First-principles data

Q: What does r2SCAN give for K2ScInO4 (P-6m2) ((0001) biaxial strain, ε∥ = +2%, ε⊥ = 0) (remark: doubtful)?
A: The hole mass (harmonic mean over directions) is 1.318 m_e.

Task: estimate the PBEsol result for Nb2WVO8 (Cmmm) (remark: not the ground state).
Answer: density of states within about 0.4 eV of the Fermi level 0.508 states/eV per atom and spin polarisation near the Fermi level 13.73 %

Q: What does r2SCAN give for MoNbS4 (Amm2) (remark: doubtful: it includes the strain energy of another functional's geometry)?
A: The energy relative to the Pmmn order is 7.403 meV/atom.

Q: What does r2SCAN give for Zr6GeSb (Pm-3)?
A: The density is 7.218 g/cm³, the mean distance to the nearest neighbour is 2.816 Å, the lattice constant a is 5.546 Å and the mean distance from the Zr site to its 14 nearest neighbours is 3.223 Å.

Q: What does HSE06 give for Hf2OF5 (Immm) (remark: doubtful: it includes the strain energy of another functional's geometry)?
A: The formation energy is -3.63 eV per atom.

Task: estimate the SevenNet-0+D3(BJ) (machine-learned potential) result for Pb2AlTaO6 (Fm-3m).
Answer: volume 12.2 Å³ per atom

Task: estimate the r2SCAN+rVV10 result for CuIn4MnSe8 (R3m).
Answer: net magnetic moment 0.29 μB per atom

Task: estimate the LDA result for VSn4Se10 (P-3m1).
Answer: net magnetic moment 0.08 μB per atom

Task: estimate the SevenNet-0 (machine-learned potential) result for YPtNi3Pd (Imma).
Answer: formation energy -0.45 eV per atom

Q: What does LDA give for CaZn (Cmcm) (+2.4% shear deformation between [100] and [010])?
A: The density of states within about 0.2 eV of the Fermi level is 0.828 states/eV per atom, the energy relative to the unstrained cell is 0.799 meV/atom and the shear stress is 0.430 GPa.

Task: estimate the EAM (force field) result for Ti2AgAl3 (P63/mmc) (remark: doubtful: it relaxed to a cell whose proportions differ from the given one's by over 8%).
Answer: elastic constant C44 13.43 GPa, Poisson's ratio (Hill average) 0.390, longitudinal speed of sound in a polycrystal 4.835 km/s, transverse speed of sound in a polycrystal 2.055 km/s and elastic Debye temperature 266.3 K

Task: estimate the r2SCAN result for AlB2-type VB2 (P6/mmm) (-1.6% biaxial strain parallel to (0001)) (remark: without LO-TO splitting).
Answer: highest zone-center phonon frequency 1000 cm⁻¹

Task: estimate the r2SCAN result for La2Au3Al4Ge (P-4m2) (-3% [100] uniaxial strain).
Answer: lattice constant c 10.53 Å, density 8.515 g/cm³, mean distance to the nearest neighbour 2.706 Å, shortest distance from Au to its first shell of neighbours 2.505 Å, longest distance from Au to its first shell of neighbours 2.620 Å and mean transverse strain 0.988 %

Q: What does PET-OMat-S (machine-learned potential) give for PbLaFeSnO6 (Pc) (remark: not the ground state)?
A: The volume is 13.3 Å³ per atom.

Task: estimate the MACE-MPA-0 (machine-learned potential) result for Ag5Pt4Ni (Pmmm) (remark: without LO-TO splitting).
Answer: highest zone-center phonon frequency 189 cm⁻¹

Task: estimate the PET-OMat-S (machine-learned potential) result for CoPd3 (R-3m) (at 5 GPa).
Answer: volume 14.0 Å³ per atom